First-principles data

Q: What does r²SCAN with the coupling to phonons give for tetragonal H<sub>6</sub>Nb<sub>2</sub>SnZr in I4/mmm?
A: The r2SCAN Sommerfeld coefficient is 10.61 mJ/(mol K²).

Q: What does HSE06 give for orthorhombic O<sub>9</sub>SrV<sub>3</sub> in C222<sub>1</sub>?
A: The calculated smallest direct band-gap energy E<sub>g</sub>,dir is 1.57 eV and the calculated E<sub>gap</sub> with SO coupling is 1.54 eV.